Relaxed structures from a DFT study of pyridine adsorbed on Si(111), with one F on each top Si atom

They can include metastable forms and reference structures, such as a clean host or a free molecule. Learned potentials proposed many of the starting structures, and made any amorphous part.

A slab (C5F9H14NSi54), relaxed in r2SCAN+rVV10 with the first 27 atoms held:
83
Lattice="11.531 0 0 -5.7655 9.9862 0 0 0 31" pbc="T T F"
H 1.922 1.11 5
H 5.766 1.11 5
H 9.609 1.11 5
H 0 4.438 5
H 3.844 4.438 5
H 7.687 4.438 5
H -1.922 7.767 5
H 1.922 7.767 5
H 5.766 7.767 5
Si 1.922 1.11 6.495
Si 5.766 1.11 6.495
Si 9.609 1.11 6.495
Si 0 4.438 6.495
Si 3.844 4.438 6.495
Si 7.687 4.438 6.495
Si -1.922 7.767 6.495
Si 1.922 7.767 6.495
Si 5.766 7.767 6.495
Si 0 0 7.28
Si 3.844 0 7.28
Si 7.687 0 7.28
Si -1.922 3.329 7.28
Si 1.922 3.329 7.28
Si 5.766 3.329 7.28
Si -3.844 6.657 7.28
Si 0 6.657 7.28
Si 3.844 6.657 7.28
Si -0.001 0.009 9.627
Si 3.841 0.001 9.622
Si 7.692 0.012 9.624
Si 1.913 3.324 9.627
Si 5.767 3.337 9.631
Si 9.602 3.332 9.641
Si -0.007 6.645 9.624
Si 3.869 6.642 9.628
Si 7.68 6.651 9.63
Si -0.007 2.223 10.439
Si 3.843 2.221 10.401
Si 7.677 2.228 10.44
Si -1.935 5.551 10.44
Si 1.931 5.55 10.382
Si -3.846 8.875 10.4
Si 0.006 8.871 10.371
Si 3.844 8.867 10.379
Si 5.786 5.536 10.474
Si 1.955 5.537 12.722
Si 0.03 8.855 12.711
Si 3.865 8.853 12.717
Si -0.029 2.235 12.807
Si 3.832 2.223 12.753
Si 7.67 2.207 12.807
Si 5.925 5.456 12.844
Si -1.921 5.565 12.806
Si -3.854 8.883 12.752
Si 1.908 1.116 13.515
Si 5.742 1.067 13.47
Si 9.593 1.06 13.528
Si 0.034 4.475 13.53
Si 3.892 4.46 13.479
Si 1.95 7.749 13.482
Si 5.766 7.717 13.475
Si -1.902 7.803 13.473
Si 7.906 4.31 13.872
F 9.079 3.637 14.89
F 9.597 0.915 15.13
F 5.698 0.997 15.094
F 1.95 1.09 15.127
F 3.79 4.449 15.098
F 0.162 4.541 15.132
F 1.939 7.759 15.092
F 5.715 7.822 15.093
F -1.871 7.872 15.096
N 7.099 4.767 15.585
H 6.107 2.95 15.694
H -3.448 6.588 15.674
C 6.323 3.87 16.217
C 7.43 5.91 16.206
C 5.826 4.108 17.481
C 6.966 6.208 17.471
H 5.19 3.364 17.941
H 7.246 7.149 17.922
C 6.144 5.297 18.119
H 5.758 5.513 19.107

A slab (C5F9H14NSi54), relaxed in r2SCAN+rVV10 with the first 27 atoms held:
83
Lattice="11.531 0 0 -5.7655 9.9862 0 0 0 31" pbc="T T F"
H 1.922 1.11 5
H 5.766 1.11 5
H 9.609 1.11 5
H 0 4.438 5
H 3.844 4.438 5
H 7.687 4.438 5
H -1.922 7.767 5
H 1.922 7.767 5
H 5.766 7.767 5
Si 1.922 1.11 6.495
Si 5.766 1.11 6.495
Si 9.609 1.11 6.495
Si 0 4.438 6.495
Si 3.844 4.438 6.495
Si 7.687 4.438 6.495
Si -1.922 7.767 6.495
Si 1.922 7.767 6.495
Si 5.766 7.767 6.495
Si 0 0 7.28
Si 3.844 0 7.28
Si 7.687 0 7.28
Si -1.922 3.329 7.28
Si 1.922 3.329 7.28
Si 5.766 3.329 7.28
Si -3.844 6.657 7.28
Si 0 6.657 7.28
Si 3.844 6.657 7.28
Si 0 0.001 9.626
Si 3.844 0 9.624
Si -1.919 3.327 9.625
Si 1.921 3.329 9.626
Si 5.766 3.346 9.637
Si 3.862 6.647 9.639
Si 7.673 6.649 9.637
Si 0.003 6.663 9.621
Si 1.918 9.981 9.62
Si 0.001 2.219 10.418
Si 3.847 2.22 10.402
Si 7.686 2.213 10.389
Si -1.918 5.552 10.39
Si 1.924 5.552 10.398
Si -3.842 8.874 10.402
Si -0.002 8.878 10.417
Si 3.841 8.873 10.396
Si 5.771 5.546 10.512
Si 7.688 2.206 12.731
Si -1.91 5.554 12.733
Si 1.919 5.555 12.744
Si 3.835 8.876 12.742
Si -0.001 2.22 12.777
Si 3.842 2.223 12.751
Si -3.847 8.877 12.751
Si -0.006 8.88 12.777
Si 5.779 5.542 12.926
Si 1.928 1.107 13.518
Si 5.764 1.12 13.514
Si 9.603 1.103 13.513
Si 0.003 4.447 13.514
Si 7.752 4.4 13.532
Si -1.931 7.763 13.515
Si 1.921 7.768 13.517
Si 5.756 7.811 13.55
Si 3.804 4.426 13.55
F 1.949 1.095 15.122
F 5.77 1.148 15.121
F 9.579 1.094 15.116
F 8.016 4.244 15.104
F 3.599 4.33 15.136
F -0.001 4.471 15.117
F -1.951 7.746 15.122
F 1.932 7.762 15.121
F 5.733 8.044 15.134
N 6.009 5.431 16.689
H 5.038 3.618 16.799
H 7.116 7.165 16.762
C 5.875 4.194 17.177
C 7.027 6.159 17.156
C 6.741 3.636 18.109
C 7.946 5.692 18.087
H -2.774 6.33 18.414
H 6.584 2.622 18.455
C 7.804 4.399 18.569
H 8.508 3.994 19.286

A slab (C5F9H14NSi54), relaxed in r2SCAN+rVV10 with the first 27 atoms held:
83
Lattice="11.531 0 0 -5.7655 9.9862 0 0 0 31" pbc="T T F"
H 1.922 1.11 5
H 5.766 1.11 5
H 9.609 1.11 5
H 0 4.438 5
H 3.844 4.438 5
H 7.687 4.438 5
H -1.922 7.767 5
H 1.922 7.767 5
H 5.766 7.767 5
Si 1.922 1.11 6.495
Si 5.766 1.11 6.495
Si 9.609 1.11 6.495
Si 0 4.438 6.495
Si 3.844 4.438 6.495
Si 7.687 4.438 6.495
Si -1.922 7.767 6.495
Si 1.922 7.767 6.495
Si 5.766 7.767 6.495
Si 0 0 7.28
Si 3.844 0 7.28
Si 7.687 0 7.28
Si -1.922 3.329 7.28
Si 1.922 3.329 7.28
Si 5.766 3.329 7.28
Si -3.844 6.657 7.28
Si 0 6.657 7.28
Si 3.844 6.657 7.28
Si 7.687 0.017 9.639
Si 1.923 3.335 9.616
Si 5.788 3.316 9.64
Si 9.59 3.318 9.639
Si -3.845 6.658 9.627
Si -0.001 6.656 9.624
Si 3.841 6.651 9.621
Si -5.763 9.983 9.624
Si -1.924 9.984 9.626
Si 0.003 2.224 10.381
Si 3.844 2.224 10.386
Si -1.922 5.543 10.403
Si 1.919 5.548 10.414
Si 5.764 5.542 10.399
Si -3.843 8.875 10.419
Si 0.003 8.876 10.403
Si 3.841 8.87 10.391
Si 7.692 2.212 10.528
Si 0.013 2.226 12.72
Si 3.836 2.228 12.727
Si 5.76 5.543 12.747
Si 3.844 8.86 12.735
Si -1.928 5.545 12.752
Si 1.915 5.548 12.772
Si -3.845 8.876 12.778
Si -0.003 8.877 12.752
Si 7.699 2.2 12.953
Si 1.924 1.12 13.507
Si 9.688 1.067 13.536
Si -0.01 4.431 13.51
Si 3.841 4.436 13.512
Si -1.917 7.761 13.518
Si 1.92 7.772 13.512
Si 5.76 7.757 13.515
Si 5.707 1.095 13.55
Si 7.679 4.472 13.557
F 10.014 0.915 15.098
F 5.43 1 15.125
F 1.921 1.153 15.11
F -0.032 4.408 15.117
F 3.849 4.423 15.116
F 7.661 4.696 15.145
F -1.895 7.749 15.123
F 5.737 7.749 15.119
F 1.925 7.783 15.12
H 6.981 0.033 16.483
N 7.861 1.895 16.55
H 8.86 3.677 16.813
C 7.739 0.633 16.972
C 8.778 2.653 17.159
C 8.522 0.078 17.975
C 9.605 2.191 18.174
H 2.615 9.028 18.258
C 9.481 0.872 18.585
H -1.196 2.854 18.62
H 10.119 0.472 19.364
